hydrogen-terminated 4H-SiC (0001) with bilayer-height steps, reaction Al(CH3)3(g) + H* → Al(CH3)2* + CH4(g) (exchange with a surface group; the two bonds swap partners) at a surface C atom at a step's edge, periodic surface cell, 2.62 nm² | r2SCAN+rVV10 | d(Al-C) of the new bond, product 2.01 angstrom
amorphous Al2O3 film surface with an areal OH density of 7.2/nm², reaction OH* + BuCCH → C6H9* + H2O (BuCCH = 1-hexyne), simulation cell cross-section 1.11 nm² | r2SCAN+rVV10 (remark: one patch of a glass that a learned potential made; the slab has a lower form) | d(Al–C) of the new bond in the product 2.09 angstrom